AlBaGa (P4/nmm) by MACE-MPA-0 (machine-learned potential) → arithmetic mean of the Voigt and Reuss shear moduli 18.68 GPa, Hill-averaged Young's modulus 45.00 GPa, C11 60.13 GPa, C12 14.68 GPa, C13 15.46 GPa, C33 29.38 GPa
RuTaTiW (P4mm) by PET-MAD-S 1.6 (machine-learned potential) → arithmetic mean of the Voigt and Reuss shear moduli 90.34 GPa, Hill-averaged Young's modulus 234.0 GPa, C11 343.9 GPa, C12 140.2 GPa, C13 100.3 GPa, C33 344.4 GPa
Si2TiZr2 (P4/mbm) by PET-OMAD-S (machine-learned potential) → arithmetic mean of the Voigt and Reuss shear moduli 70.98 GPa, Hill-averaged Young's modulus 180.0 GPa, C11 209.5 GPa, C12 90.44 GPa, C13 97.58 GPa, C33 175.2 GPa
Mg5Rh6Te (Cmmm) by PET-OMat-S (machine-learned potential) → arithmetic mean of the Voigt and Reuss shear moduli 69.62 GPa, Hill-averaged Young's modulus 175.4 GPa, Poisson's ratio (Hill) 0.260, isotropic aggregate VP 5.257 km s⁻¹, transverse sound velocity vt of the polycrystalline aggregate 2.994 km s⁻¹, Debye temperature from elastic constants 397.9 K
Li3PSe4 (Pmn2_1) by PBEsol → arithmetic mean of the Voigt and Reuss shear moduli 9.08 GPa, Hill-averaged Young's modulus 24.52 GPa, Poisson's ratio (Hill) 0.350, isotropic aggregate VP 3.412 km s⁻¹, transverse sound velocity vt of the polycrystalline aggregate 1.640 km s⁻¹, Debye temperature from elastic constants 194.2 K
Pd2Si (P4/nmm) by SevenNet-l3i5 (machine-learned potential) → arithmetic mean of the Voigt and Reuss shear moduli 28.54 GPa, Hill-averaged Young's modulus 81.31 GPa, C11 206.6 GPa, C12 161.4 GPa, C13 145.0 GPa, C33 320.3 GPa
Ir4N5P3 (P1) by SevenNet-l3i5 (machine-learned potential) → arithmetic mean of the Voigt and Reuss shear moduli 47.19 GPa, Hill-averaged Young's modulus 128.7 GPa, highest Γ-point phonon frequency of the simulation cell 927.9 cm-1, mixing energy relative to IrN2 and IrP2 in the P21/c structure 139.2 meV/atom, Poisson's ratio (Hill) 0.364, isotropic aggregate VP 4.560 km s⁻¹
Sc2Sb2Se3S3 (Pm) by PET-OMat-S+D3(BJ) (machine-learned potential) → arithmetic mean of the Voigt and Reuss shear moduli 18.49 GPa, Hill-averaged Young's modulus 47.62 GPa, highest Γ-point phonon frequency of the simulation cell 299.1 cm-1, mixing energy relative to ScSbSe3 and ScSbS3 in the P21/m structure 9.160 meV/atom, Poisson's ratio (Hill) 0.287